Simulation summary

CsTlTcFCl$_5$ [Imm2, No. 44] by PET-MAD-S 1.6 (machine-learned potential) (remark: doubtful: the cell and its end members may not have kept one structure) → ΔH$_{mix}$ relative to Cs$_2$TcFCl$_5$ (I4mm) and Tl$_2$TcFCl$_5$ (I4mm) 5.746 meV per atom